Computed values

Li<sub>4</sub>Cs<sub>2</sub>AsSb (space group #25), zinc incorporated on the lithium sublattice (next to 1 As, 3 Li and 2 Sb), 1 in 16 / SOGGA (remark: doubtful) / M<sub>tot</sub> per cell 0.249 μB / largest local magnetic moment (spin contribution) 0.017 μB